First-principles data

formula	space group	case	theory	result
ZnSnP2	R3m, rhombohedral	-	PET-MAD-S 1.6 (machine-learned potential)	lowest Γ-point phonon frequency excluding acoustic modes (imaginary reported as negative) 59.72 cm-1
MgSn4Se5	C2/m, monoclinic	-	DFT-HSE06	mean distance between the tin site and the 6 closest atoms 3.015 Å
MgCdZn2S4	Cm, monoclinic	+1.6% equibiaxial strain in (001)	r2SCAN+SOC	ΔE vs. the undeformed cell 2.993 meV per atom; ⟨σ_∥⟩ (tension positive) 1.373 GPa
GaSnSb	P-3m1, trigonal	-	MACE-MPA-0 (machine-learned potential)	lowest Γ-point phonon frequency excluding acoustic modes (imaginary reported as negative) 13.19 cm-1